DFT results

Compound	Symmetry	Case	Functional	Remark	Result
CdZnPF	P-6m2	(11-20) surface, 4.0 Å film	revPBE	-	electron affinity 3.59 eV
NiAs-type magnesium telluride	P6$_{3}$/mmc	(10-10) face, film thickness 14.7 Å	DFT (PBE)	-	ionization energy 5.66 eV
Ag$_{2}$Ga$_{2}$TeSe$_{3}$	Fmm2	substitutional magnesium impurity at the gallium site (Mg$_{Ga}$), site fraction 1/8	PBE+D3(BJ)	doubtful: it includes the strain energy of another functional's geometry	substitution energy -0.70 eV
MoVS4	-	sheet	DFT (r2SCAN)	-	work function 6.12 eV